Simulation summary

Compound; System; Theory; Remark; Change in ionisation energy from the bare film (from the bulk band edge, mean of both faces) [eV]
6-cation-layer brookite TiO2(001) slab in vacuum; indexing cell 9.2 Å × 5.4 Å × 5.1 Å, H2O uptake of 3 per 50 Å² per side; one-shot HSE06 on r2SCAN+rVV10 orbitals and geometries; "not checked against measurements; sensitive to the arrangement of H"; -0.56